First-principles data

Formula & Method & Remark & Forward barrier E_a,fwd, referenced to the adsorbed reactant [eV] \\
\hline
splitting of an adsorbed Si₂ molecule into 2 Si adatoms on Ru(0001) & RPBE//rev-vdW-DF2 & an adsorbate's atoms are at most weakly bonded to each other & 0.29 \\
AlHI(a) → AlH(a) + I(a) on the Mo(110) facet & RPBE//rev-vdW-DF2 & an adsorbate has partly split & 0.03 \\